Simulation summary

At the PET-OMat-S (machine-learned potential) level, Ti2Al3Co3 [R-3m] shows a bulk modulus of 139 GPa. At the GW (G0W0 from PBEsol) level, HgCd2PbSe4 [Fmm2, No. 42] shows a theoretical VBM–CBM gap of 1.73 eV.